First-principles data

Σ3 (778̄)/(1̄1̄4) [11̄0] asymmetric tilt GB in bcc Ta | PBEsol (remark: not checked against measurements; the work of separation may be too high; may not be converged) | separation work 5.47 J/m2
hcp Ru(101̄0)–O–Ru(101̄0) junction with 15.6 O atoms per nm², lower layer first, close-packed rows parallel | RPBE (remark: the same calculation in r2SCAN missed its lab check; an idealized interface) | work of separation at the weakest cut 0.67 J/m2
the Σ7 (0001) twist grain boundary in hcp Re | PBEsol (remark: not checked against measurements; the work of separation may be too high; may not be converged) | separation work 5.01 J/m2
Σ11 [11̄0](113) symmetrical tilt grain boundary in fcc gold | RPBE (remark: not checked against measurements) | separation work 1.22 J/m2
Σ13 (320)[001] symmetric tilt grain boundary in fluorite CoSi2 | r2SCAN (remark: not checked against measurements; may include another fault beside the boundary; a lower structure may exist; may depend on the cell's size) | separation work 3.01 J/m2
the Σ13 (431)[-111] symmetric tilt grain boundary in fcc Al | PBEsol (remark: not checked against measurements) | separation work 1.79 J/m2
the Σ21 (541)[-111] symmetric tilt grain boundary in bcc W | RPBE (remark: not checked against measurements) | separation work 4.26 J/m2
the Σ75 (7-51)[11-2] symmetric tilt grain boundary in CsCl-type NiAl | PBEsol (remark: not checked against measurements; the cut leaves faces that lie above the crystal's plain ones; may depend on the cell's size) | separation work 3.10 J/m2
Σ7 (321)[-111] symmetric tilt grain boundary in rock-salt TiN | r2SCAN (remark: not checked against measurements) | separation work 2.92 J/m2
Σ53 (6-41)[11-2] symmetric tilt grain boundary in fcc Ir | PBEsol (remark: not checked against measurements) | separation work 4.95 J/m2
Σ37 (743)[-111] symmetric tilt grain boundary in bcc Mo | PBEsol (remark: not checked against measurements; may depend on the cell's size) | separation work 5.13 J/m2
the Σ3 (44-5)/(-2-27)[1-10] asymmetric tilt grain boundary in fcc Rh | PBEsol (remark: not checked against measurements) | separation work 4.21 J/m2
(321) twin interface in beta-tin | RPBE (remark: not checked against measurements; the work of separation may be too high; the cut leaves faces that lie above the crystal's plain ones; the boundary is a wide layer) | separation work 0.56 J/m2
the Σ3 (771)/(113)[1-10] asymmetric tilt grain boundary in fcc Cu | PBEsol (remark: not checked against measurements) | separation work 3.44 J/m2
interface between two L1_2-Al₃Sc(111) slabs with 3.5 interfacial Cl atoms per nm², layers listed bottom to top, parallel close-packed rows, the two electrodes aligned | RPBE (remark: the same calculation in r2SCAN missed its lab check; an idealized interface) | work of separation at the weakest cut 0.86 J/m2
Σ31 (7-32)[11-2] symmetric tilt grain boundary in diamond-cubic Si | HSE06 (remark: not checked against measurements; may depend on the cell's size) | separation work 2.48 J/m2
Σ51 (551)[1-10] symmetric tilt grain boundary in CsCl-type RhAl | r2SCAN (remark: not checked against measurements) | separation work 2.89 J/m2
asymmetric Σ3 [11̄0] tilt boundary with (221̄) and (001) boundary planes in RuAl with the CsCl structure | RPBE (remark: not checked against measurements) | separation work 3.08 J/m2
Σ51 (551)[1-10] symmetric tilt grain boundary in diamond-cubic C | r2SCAN (remark: not checked against measurements; may not be converged) | separation work 7.13 J/m2
Σ3 (111)[1-10] symmetric tilt grain boundary in rock-salt TaC | RPBE (remark: not checked against measurements) | separation work 7.36 J/m2
(314̄2)-twin boundary in WC-prototype TaN | RPBE (remark: not checked against measurements; a lower structure may exist; may not be converged; the cut leaves faces that lie above the crystal's plain ones) | separation work 2.96 J/m2
(314̄3) twin boundary in hafnium with the hexagonal close-packed structure | r2SCAN (remark: not checked against measurements; may depend on the cell's size; the boundary is a wide layer) | separation work 3.25 J/m2
(224̄1)[11̄00] STGB in hcp Zr | RPBE (remark: not checked against measurements; may depend on the cell's size; the boundary is a wide layer) | separation work 2.64 J/m2
C54 TiSi₂(001)/Cl/C54 TiSi₂(001) stack with an interfacial Cl coverage of 6.8 atoms/nm², layers listed bottom to top, close-packed rows aligned, a < b < c setting | RPBE (remark: the same calculation in r2SCAN missed its lab check; an idealized interface; the parted faces rebuild; a lower structure may exist) | work of separation at the weakest cut 0.18 J/m2